M-phase (P21/c) HfO2 (010) film with 6 layers of metal ions and vacuum on both sides, 1 O replaced by NH on each surface per 26 Å² cell / r2SCAN+rVV10 (remark: not checked against measurements; sensitive to the arrangement of H; the k-mesh can miss a band edge) / ionisation energy (mean of both faces) 6.51 eV / electron affinity (mean of both faces) 2.76 eV / computed band gap (counting any surface states) 3.75 eV